Calculated properties

methyl-terminated amorphous SiO$_2$ with residual OH (2.8 Si-CH$_3$ and 1.4 OH per nm²), a model of SiOCH, inhibitor layer of trimethoxy(propyl)silane (bound by Si(nPr)(OMe)3 + H* → SiC5H13O2* + CH4O), 1.45 nm² supercell
functional: optB88-vdW//r²SCAN+rVV10
remark: r2SCAN+rVV10 missed its lab check on layers' densities and losses; another form might fill its gaps; one patch of a glass that a learned potential made; the slab may have a lower form; this layer may not form
saturation coverage (until sites run out or further molecules gain over 0.6 eV less than the first): 0.7 molecules per nm²

bare molybdenum(110), inhibitor layer of butyl(dimethylamino)dimethylsilane (bound by SiMe2(nBu)(NMe2) → SiC8H20N* + ½ H2), 1.54 nm² supercell
functional: rev-vdW-DF2//r²SCAN+rVV10
remark: r2SCAN+rVV10 missed its lab check on layers' densities and losses
saturation coverage (until sites run out or further molecules gain over 1.3 eV less than the first): 2.0 molecules per nm²